Computed values

compound  symmetry  system  functional  remark  overall reaction energy per atom removed [eV]
GaF3(s)  R-3c  etch reaction GaF3(s) + Hdmae(g) → GaF2(dmae)(g) + HF(g) (dmae = 2-dimethylaminoethoxide)  r²SCAN+rVV10  -  1.83
HfF4(-111) slab  -  reaction Hf* + 4 F* + 2 Si(CH3)3(OCH3)(g) → Hf vacancy + HfF2(OCH3)2(g) + 2 SiF(CH3)3(g) at a top Hf atom (originally bonded to 6 F), lateral cell area of 1.78 nm²  HSE06-D3(BJ)//r²SCAN+rVV10  r2SCAN+rVV10 missed its lab check on which materials etch  2.49
SnF4(s)  I4/mmm  etch reaction SnF4(s) + NH3(g) → SnF3(NH2)(g) + HF(g)  ωB97M-V//r²SCAN+rVV10  only r2SCAN+rVV10 has a lab check's verdict  2.22
fluorinated (-111) surface of monoclinic ZrO2 with 18.0 F atoms per nm²  -  reaction Zr* + 4 F* + 2 THF(g) → Zr vacancy + ZrF4(THF)2(g) at a top Zr atom (originally bonded to 6 F; already out on the surface, 6.4 Å from its lattice site), rebuilt surface, 1.33 nm² simulation cell  HSE06-D3(BJ)//r²SCAN+rVV10  not checked against measurements; the last uptake includes an O atom's return to its site; the surface has many rebuilt forms, and lower ones may exist; the surface is metastable, as it has a lower form  0.75